Simulation summary

Q: What does DFT-HSE06 give for substitutional F (F_C) in carbon [Fd-3m, no. 227] (charge 0, spin 3/2, about C3v symmetry, nucleus: F with 1 C at 1.35 Å, part of the defect, 2.02 Å from the atom with the most spin) (remark: a state with opposed spins is lower; not HSE06's ground state; in a test radical the isotropic part was over 25% off the all-electron value)?
A: The ¹⁹F isotropic hyperfine interaction A_iso is 969 MHz and the b(¹⁹F) in A∥ = a + 2b is -30.1 MHz.

Q: What does DFT-HSE06 give for the Al-F pair (Al_Ga–F_i) in IGZO [P2/m, no. 10] (Ga and Zn ordered in rows, charge 0, spin 1/2, about C1 symmetry, nucleus: F with 1 Al at 1.78 Å and 2 Zn at 1.97 to 2.13 Å, part of the defect, 2.18 Å from the atom with the most spin) (remark: in a test radical the isotropic part was over 25% off the all-electron value)?
A: The ¹⁹F isotropic hyperfine interaction A_iso is 76.9 MHz and the b(¹⁹F) in A∥ = a + 2b is 89.4 MHz.

Task: estimate the PBEsol on HSE06 geometries result for the C-F pair (C_i–F_i) in 4H-silicon carbide (4H polytype, charge -2, spin 1/2, about Cs symmetry, nucleus: F with 4 Si at 1.91 to 2.05 Å, part of the defect, 2.39 Å from the atom with the most spin) (remark: in a test radical the isotropic part was over 25% off the all-electron value).
Answer: ¹⁹F isotropic hyperfine interaction A_iso -5.20 MHz and b(¹⁹F) in A∥ = a + 2b 3.49 MHz

Q: What does r2SCAN on HSE06 geometries give for the F-F pair (F_i–F_i) in α-quartz silica [P3221, no. 154] (charge -1, spin 1/2, about C1 symmetry, nucleus: F with 1 Si at 1.66 Å, part of the defect, 3.49 Å from the atom with the most spin) (remark: this charge is never the stable one; HSE06, which gave the structure, may spread the hole too far; in a test radical the isotropic part was over 25% off the all-electron value)?
A: The ¹⁹F isotropic hyperfine interaction A_iso is 9.38 MHz and the b(¹⁹F) in A∥ = a + 2b is 34.8 MHz.

Task: estimate the DFT-HSE06 result for F incorporated on the O sublattice (F_O) in m-hafnium oxide (charge 0, spin 1/2, on the O site with 3 Hf at a mean 2.08 Å, about C1 symmetry, nucleus: F with 3 Hf at 2.18 to 2.26 Å and 1 O at 2.48 Å, part of the defect, 2.21 Å from the atom with the most spin) (remark: in a test radical the isotropic part was over 25% off the all-electron value).
Answer: ¹⁹F isotropic hyperfine interaction A_iso 11.9 MHz and b(¹⁹F) in A∥ = a + 2b 5.07 MHz

Q: What does PBEsol on HSE06 geometries give for the F-vacancy pair (F_O–Va_Ga) in β-gallium oxide (charge +1, spin 3/2, on the Ga site with 4 O at a mean 1.84 Å and the O site with 3 Ga at a mean 1.91 Å, about Cs symmetry, nucleus: F with 2 Ga at 1.96 Å, part of the defect, 3.06 Å from the atom with the most spin) (remark: the ground state is unsure; in a test radical the isotropic part was over 25% off the all-electron value)?
A: The ¹⁹F isotropic hyperfine interaction A_iso is -1.56 MHz and the b(¹⁹F) in A∥ = a + 2b is 2.62 MHz.

Q: What does r2SCAN on HSE06 geometries give for the Au-F pair (Au_Si–F_i) in c-silicon (charge -1, spin 1/2, about Cs symmetry, nucleus: F with 1 Si at 1.63 Å, part of the defect, 2.67 Å from the atom with the most spin) (remark: sensitive to the k-mesh; rough, as it's sensitive to the k-mesh; in a test radical the isotropic part was over 25% off the all-electron value)?
A: The ¹⁹F isotropic hyperfine interaction A_iso is 64.6 MHz and the b(¹⁹F) in A∥ = a + 2b is 7.75 MHz.

Q: What does DD-PBE0 on HSE06 geometries give for F incorporated on the O sublattice (F_O) in monoclinic zirconia (charge 0, spin 1/2, on the O site with 3 Zr at a mean 2.09 Å, about C1 symmetry, nucleus: F with 3 Zr at 2.19 to 2.28 Å and 1 O at 2.49 Å, part of the defect, 2.22 Å from the atom with the most spin)?
A: The ¹⁹F isotropic hyperfine interaction A_iso is 5.91 MHz, the b(¹⁹F) in A∥ = a + 2b is 6.51 MHz and the Voronoi spin population of the atom is 0.011 electrons.

Q: What does DD-PBE0 on HSE06 geometries give for the F-H pair (F_O–H_i) in alpha-alumina [R-3c, no. 167] (charge -1, spin 1/2, about C1 symmetry, nucleus: F with 2 Al at 1.82 to 1.95 Å and 1 H at 2.00 Å, part of the defect, 2.87 Å from the atom with the most spin) (remark: this charge is never the stable one)?
A: The ¹⁹F isotropic hyperfine interaction A_iso is 337 MHz, the b(¹⁹F) in A∥ = a + 2b is 89.3 MHz and the Voronoi spin population of the atom is 0.072 electrons.

Q: What does r2SCAN on HSE06 geometries give for the F-Mg pair (F_O–Mg_In) in bixbyite indium oxide [Ia-3, no. 206] (charge +1, spin 1/2, on the In site with 6 O at a mean 2.18 Å, about C1 symmetry, nucleus: F with 1 Mg at 2.14 Å and 3 In at 2.23 to 2.42 Å, part of the defect, 3.02 Å from the atom with the most spin) (remark: in a test radical the isotropic part was over 25% off the all-electron value)?
A: The ¹⁹F isotropic hyperfine interaction A_iso is -5.30 MHz and the b(¹⁹F) in A∥ = a + 2b is 4.25 MHz.

Q: What does PBEsol on HSE06 geometries give for the F-vacancy pair (F_O–Va_Zn) in wurtzite zinc oxide [P63mc, no. 186] (charge +1, spin 1, about Cs symmetry, nucleus: F with 3 Zn at 2.05 to 2.06 Å, part of the defect, 3.61 Å from the atom with the most spin) (remark: in a test radical the isotropic part was over 25% off the all-electron value)?
A: The ¹⁹F isotropic hyperfine interaction A_iso is -1.23 MHz and the b(¹⁹F) in A∥ = a + 2b is 1.23 MHz.

Task: estimate the r2SCAN on HSE06 geometries result for F incorporated on the O sublattice (F_O) in A-type lanthanum oxide (charge 0, spin 1/2, on the O site with 6 La at a mean 2.73 Å, about C3v symmetry, nucleus: F with 6 La at 2.79 to 2.84 Å and 6 O at 3.08 to 3.11 Å, part of the defect, 5.04 Å from the atom with the most spin) (remark: this charge is never the stable one; the defect's images may have set the spin's place; in a test radical the isotropic part was over 25% off the all-electron value).
Answer: ¹⁹F isotropic hyperfine interaction A_iso 3.71 MHz and b(¹⁹F) in A∥ = a + 2b 4.64 MHz

Q: What does PBEsol on HSE06 geometries give for the F-vacancy pair (F_O–Va_N) in sinoite (disilicon dinitride oxide) (charge -1, spin 1/2, about C1 symmetry, nucleus: F with 1 Si at 1.68 Å, part of the defect, 1.68 Å from the atom with the most spin) (remark: in a test radical the isotropic part was over 25% off the all-electron value)?
A: The ¹⁹F isotropic hyperfine interaction A_iso is 95.1 MHz and the b(¹⁹F) in A∥ = a + 2b is 23.2 MHz.

Q: What does r2SCAN on HSE06 geometries give for F incorporated on the N sublattice (F_N) in α-gallium nitride (charge +1, spin 1/2, about Cs symmetry, nucleus: F with 3 Ga at 2.05 to 2.07 Å, part of the defect, 2.67 Å from the atom with the most spin) (remark: this charge is never the stable one; in a test radical the isotropic part was over 25% off the all-electron value)?
A: The ¹⁹F isotropic hyperfine interaction A_iso is 1415 MHz and the b(¹⁹F) in A∥ = a + 2b is 88.7 MHz.

Q: What does DD-PBE0 on HSE06 geometries give for F on O's site in HfSiO4 [I41/amd] (charge 0, spin 1/2, about Cs symmetry, nucleus: F with 2 Hf at 2.09 to 2.24 Å and 1 O at 2.39 Å, part of the defect, 2.56 Å from the atom with the most spin) (remark: this charge is never the stable one)?
A: The ¹⁹F isotropic hyperfine interaction A_iso is -1.24 MHz, the b(¹⁹F) in A∥ = a + 2b is 1.58 MHz and the Voronoi spin population of the atom is 0.000 electrons.

Task: estimate the r2SCAN on HSE06 geometries result for F on O's site next to a vacancy of Sn in rutile SnO2 [P42/mnm] (charge -2, spin 1/2, about C1 symmetry, nucleus: F with 2 Sn at 2.05 to 2.07 Å, part of the defect, 4.54 Å from the atom with the most spin) (remark: in a test radical the isotropic part was over 25% off the all-electron value).
Answer: ¹⁹F isotropic hyperfine interaction A_iso -0.23 MHz and b(¹⁹F) in A∥ = a + 2b 0.83 MHz